Computed values

Formula	Symmetry	Theory	avg. distance from O to its 3 NNs [Å]
baddeleyite-type NbNO	P21/c	r2SCAN	2.079